unmodified tantalum (110), ordered monolayer of the carboxylic acid C7H6O2 (R-COOH → RCOO* + ½ H2, R = phenyl), 2-molecule cell, 5.21 molecules/nm² | r2SCAN+rVV10 on rev-vdW-DF2 geometries (remark: not checked against measurements) | substrate work function before coating: 5.02 eV
O-covered W(110) (2×1, 0.5 ML, threefold hollows), band of the Hf-Cl stretch of Cl bonded to Hf and W (mixed with the W-O stretch of O bonded to Hf and two W; one mode per cell) at the reacting site after the step HfCl4 → HfCl3* + Cl*, cell covering 1.1 square nanometres | r2SCAN+rVV10 (remark: such values missed their lab check in r2SCAN+rVV10; the product may have lower forms) | wave number (harmonic): 308 cm⁻¹
F diffusion along the Σ3 (110) twist grain boundary in bcc Mo | RPBE (remark: the same calculation in r2SCAN missed its lab check) | E_segr vs the solute in its ground-state site in bulk Mo (<0 = bound): -0.69 eV
the reaction CH3O* → CH3* + O* on Si-terminated Mo5Si3(110) | RPBE//rev-vdW-DF2 | forward activation barrier from the adsorbed reactant: 1.29 eV